[PBEsol on HSE06 geometries] monoclinic HfO2, W-Y pair (W(Hf)–Y(Hf)), charge -1, spin 1, about C1 symmetry, nucleus: Hf with 7 O at 2.00 to 2.29 Å, 3.4 Å from the atom with the most spin: net spin on the atom (in its Voronoi cell) = 0.020 electrons
[HSE] 4H-SiC, F substitutional on C paired with a vanadium substitutional on Si, 4H polytype, charge 0, spin 1, on the hexagonal site of Si and the quasi-cubic site of C, about Cs symmetry, nucleus: Si with 4 C at 1.87 to 1.90 Å, 3.16 Å from the atom with the most spin, mean of 2 alike: net spin on the atom (in its Voronoi cell) = 0.006 electrons, net s spin on the atom (in its PAW sphere) = 0.002 electrons, net p spin on the atom (in its PAW sphere) = 0.003 electrons
[r2SCAN on HSE06 geometries] HfZrO4 (Pc), F on O's site next to La on Hf's site, polar orthorhombic phase, Hf and Zr in alternate (001) planes, charge -1, spin 1/2, on the O site with 1 Hf and 2 Zr at a mean 2.11 Å, about C1 symmetry, nucleus: Zr with 7 O at 2.07 to 2.21 Å, 3.31 Å from the atom with the most spin: net spin on the atom (in its Voronoi cell) = 0.102 electrons
[r2SCAN on HSE06 geometries] diamond (C), Be-Be pair (Be(C)–Be(C)), charge +1, spin 1/2, about Cs symmetry, nucleus: C with 4 C at 1.54 to 1.56 Å, 2.46 Å from the atom with the most spin: net spin on the atom (in its Voronoi cell) = 0.025 electrons
[HSE] HfSiO4 (I4_1/amd), Al-B pair (Al(Si)–B(Si)), charge -1, spin 1/2, about Cs symmetry, nucleus: Hf with 8 O at 2.07 to 2.31 Å, 2.31 Å from the atom with the most spin: net spin on the atom (in its Voronoi cell) = -0.007 electrons, net p spin on the atom (in its PAW sphere) = -0.001 electrons, net d spin on the atom (in its PAW sphere) = -0.007 electrons